Computed values

We ran rev-vdW-DF2//r2SCAN+rVV10 on acetone adsorbed on Si(100)-(2×1), with one H on each dimer atom (coverage 0.85 per nm², reacted: C3H7O (with H from the surface, on Si)) (remark: not checked against measurements; other products may be lower) and found that its reactive adsorption energy E_ads vs. gas-phase adsorbate (more negative = stronger binding) is -1.60 eV.
When Cl₂ adsorbed on an α-cristobalite SiO₂(101) slab carrying 4.9 Si-CH₃ per nm² (coverage 0.61 per nm², reacted: split into CH3Cl (with CH3 from the surface, unbound) and Cl (on Si), 1 Cl-Cl bond opened) is calculated with ωB97M-V//r2SCAN+rVV10 (remark: not checked against measurements; other products may be lower), the reactive adsorption energy E_ads vs. gas-phase adsorbate (more negative = stronger binding) is -2.37 eV.